Simulation summary

crystal  symmetry  case  method  density of states within about 0.2 eV of the Fermi energy [states/eV per atom]
Ba2MgAu  R3m  (11-20) surface, 14.2 Å film  DFT (r2SCAN)  0.893
hexagonal Pd₆Sb₂P(10-10) surface  P-62m  18.0-Å-thick slab  r²SCAN+SOC  0.441